Calculated properties

## Ti4NbTe8 (C2/m)
r2SCAN results
B0: 48 GPa

## In3AsO7 (Cmcm)
HSE06 results
computed direct gap Eg^dir: 2.83 eV
computed Eg (with SOC): 2.57 eV

## GaNi6Fe5 (100) (Immm)
r2SCAN results
γ_surf: 2.33 J/m2

## Ba2CuZn (P63/mmc), (0001) surface
r2SCAN results
remark: on (0001), next to Ba, Cu and Zn
N2 dissociation barrier relative to the adsorbed molecule at the r2SCAN level: 0.99 eV
r2SCAN E_act for surface dissociation of N2 (gas-phase initial state): 0.51 eV
final-state energy for N2 dissociation onto adjacent sites (r2SCAN): -0.59 eV
energy of the N2 dissociation transition state with the r2SCAN functional: 0.505 eV

## W3Lu2Ba6O18 (0001) (R-3m)
r2SCAN results
ionization energy: 4.94 eV

## RuMgCe (310) (C2/m)
RPA, on RPBE's structures results
ΔE_ads of CO at the RPA level: -1.97 eV

## Cr23C6-type Fe23B6 (Fm-3m), (111) surface
BEEF-vdW, on RPBE's structures results
adsorption energy ΔE_O calculated with the BEEF-vdW functional: -0.97 eV

## PbBeP2 (I-42d)
r2SCAN results
density ρ: 5.52 g/cm^3
energy above the convex hull of competing phases: 201 meV atom⁻¹
cohesion energy: 3.45 eV per atom

## Sn15Mg16SiAs16P16 (C2)
HSEsol results
computed Eg (with SOC): 1.74 eV
density ρ: 3.97 g/cm^3
energy above the convex hull of competing phases: 15 meV atom⁻¹

## V2SiO5 (P-1)
r2SCAN results
density ρ: 4.21 g/cm^3
energy above the convex hull of competing phases: 19 meV atom⁻¹
cohesion energy: 6.30 eV per atom

## UPr7N8 (Fm-3m)
r2SCAN+rVV10 results
remark: 4f moments left out
magnetic moment per atom: 0.08 μB/atom

## SnGaO2 (R-3m)
r2SCAN results
volume: 13.3 Å^3/atom